When CuNiIn3 (P3m1, no. 156) is calculated with DFT-r2SCAN, the crystal density is 8.495 g cm⁻³, the mean NN distance is 2.633 Å, the cell length a is 4.465 Å, the length of lattice vector c is 5.285 Å and the mean distance d_avg of the 11 nearest atoms from the Cu site is 2.804 Å.

We ran DFT-r2SCAN on Ta5Mo (C2/m, no. 12) and found that its crystal density is 15.73 g cm⁻³, its mean NN distance is 2.782 Å, its cell length a is 9.837 Å, its b-axis lattice constant is 4.625 Å, its length of lattice vector c is 5.671 Å and its lattice angle β of the conventional cell is 125.1 deg.

We ran DFT-PBEsol on Rb3AlGa2O6 (C2/m, no. 12) and found that its crystal density is 5.661 g cm⁻³, its mean NN distance is 2.190 Å, its cell length a is 5.312 Å, its b-axis lattice constant is 9.202 Å, its length of lattice vector c is 6.474 Å and its lattice angle β of the conventional cell is 105.9 deg.

When KNa2Au3SbAs (R3m, no. 160) is calculated with DFT-HSE06, the crystal density is 6.998 g cm⁻³, the mean NN distance is 2.846 Å, the cell length a is 5.925 Å, the length of lattice vector c is 20.43 Å, the mean interatomic distance between arsenic and its 3 nearest neighbouring atoms is 2.519 Å and the mean interatomic distance between antimony and its 3 nearest neighbouring atoms is 2.690 Å.

When Cs2CoRhS4 (Imm2, no. 44) is calculated with DFT-r2SCAN, the crystal density is 3.982 g cm⁻³, the mean NN distance is 2.521 Å, the cell length a is 7.096 Å, the b-axis lattice constant is 11.90 Å, the length of lattice vector c is 5.488 Å and the mean interatomic distance between cobalt and its 4 nearest neighbouring atoms is 2.201 Å.

When NaLiZrF6 (P312, no. 149) is calculated with DFT-r2SCAN, the crystal density is 3.514 g cm⁻³, the mean NN distance is 2.050 Å, the cell length a is 5.200 Å, the length of lattice vector c is 4.746 Å, the mean interatomic distance between sodium and its 6 nearest neighbouring atoms is 2.227 Å and the mean interatomic distance between lithium and its 6 nearest neighbouring atoms is 2.063 Å.

When Cs2ScInI4Br2 (P-1, no. 2) is calculated with DFT-r2SCAN, the crystal density is 4.161 g cm⁻³, the mean NN distance is 3.022 Å, the cell length a is 8.148 Å, the b-axis lattice constant is 8.385 Å, the length of lattice vector c is 8.522 Å and the mean distance d_avg of the 7 nearest atoms from the Cs site is 3.986 Å.

We ran DFT-HSE06 on KNaTiWN4 (I-4, no. 82) and found that its crystal density is 4.500 g cm⁻³, its mean NN distance is 2.072 Å, its cell length a is 5.562 Å, its length of lattice vector c is 8.347 Å, its mean interatomic distance between potassium and its 4 nearest neighbouring atoms is 2.744 Å and its mean interatomic distance between sodium and its 4 nearest neighbouring atoms is 2.670 Å.

We ran DFT-HSE06 on TiSi2C3 (Pmm2, no. 25) and found that its crystal density is 3.474 g cm⁻³, its mean NN distance is 1.911 Å, its cell length a is 3.137 Å, its b-axis lattice constant is 9.473 Å, its length of lattice vector c is 4.506 Å and its mean distance d_avg of the 4 nearest atoms from the Ti site is 2.010 Å.

When PbP2Te4 (R-3m, no. 166) is calculated with r²SCAN+rVV10, the crystal density is 6.606 g cm⁻³, the mean NN distance is 2.861 Å, the cell length a is 4.075 Å, the length of lattice vector c is 40.88 Å and the mean distance d_avg of the 6 nearest atoms from the P site is 2.832 Å.

We ran DFT-r2SCAN on CrPt5 (P4/mmm, no. 123) and found that its crystal density is 18.94 g cm⁻³, its mean NN distance is 2.716 Å, its cell length a is 2.769 Å, its length of lattice vector c is 11.75 Å and its mean distance d_avg of the 12 nearest atoms from the Pt site is 2.784 Å.

When ordered Cd0.8Hg0.2S (I-4, no. 82) is calculated with DFT-r2SCAN, the crystal density is 5.275 g cm⁻³, the mean NN distance is 2.546 Å, the cell length a is 9.309 Å, the length of lattice vector c is 5.888 Å and the mean distance d_avg of the 4 nearest atoms from the S site is 2.550 Å. Experiment gives Cd0.8Hg0.2S (phase not stated) a density of 5.492 g/cm³ (orthorhombic, calculated from X-ray cell).

When Mn2Sn (P4/nmm, no. 129) is calculated with DFT-PBEsol (remark: doubtful), the crystal density is 8.345 g cm⁻³, the mean NN distance is 2.515 Å, the cell length a is 3.852 Å, the length of lattice vector c is 6.131 Å and the mean distance d_avg of the 9 nearest atoms from the Sn site is 2.755 Å.

When RbLi2AsBr6 (R-3, no. 148) is calculated with DFT-r2SCAN, the crystal density is 3.329 g cm⁻³, the mean NN distance is 2.751 Å, the cell length a is 6.771 Å, the length of lattice vector c is 24.64 Å and the mean distance d_avg of the 6 nearest atoms from the As site is 2.663 Å.

We ran DFT-r2SCAN on AlBAsSb (R3m) (at 4 GPa) and found that its crystal density is 5.311 g cm⁻³, its mean NN distance is 2.211 Å, its minimum first-shell distance around Sb is 2.324 Å, its longest Sb bond length in the first coordination shell is 3.137 Å and its volumetric strain is -13.82 %.

We ran DFT-r2SCAN on LaTiO (P4/nmm, no. 129) and found that its crystal density is 6.260 g cm⁻³, its mean NN distance is 2.223 Å, its cell length a is 3.634 Å, its length of lattice vector c is 8.145 Å and its mean distance d_avg of the 5 nearest atoms from the La site is 2.595 Å.